DFT results

With PBEsol, harmonic, we obtain for half-Heusler HoAuPb a mean force constant of Au by PBEsol of 116 N/m.
Calculations on NdAu2Si2 [I4/mmm, #139] with PBEsol, harmonic yield a mean force constant of Au by PBEsol of 93 N/m.